Computed values

- the transition state of the gas-phase protolysis Sc(Me-amd)Cp2 + CH3OH → Sc(CH3O)Cp2 + HMe-amd, singlet path; HMe-amd: N,N'-dimethylacetamidine, Me-amd: N,N'-dimethylacetamidinate: ωB97X-D3(BJ) interatomic distance R(Sc-N) of the cleaving bond 2.20 angstrom, MBO of the breaking Sc–N bond 0.87, interatomic distance R(H-O) of the cleaving bond 1.00 angstrom, MBO of the breaking H–O bond 0.83, r_Sc–O (forming bond) 2.33 angstrom, Mayer bond order of the forming Sc-O bond 0.34
- gaseous Sc(NH2)(NEtMe)2⁻, doublet, anion of: amidobis(ethylmethylamido)scandium: ωB97X-D3(BJ) Sc(center)–N(ligand) distance 2.046 angstrom, smallest nitrogen–scandium–nitrogen angle 108 degrees, θ_max(N–Sc–N) 117 degrees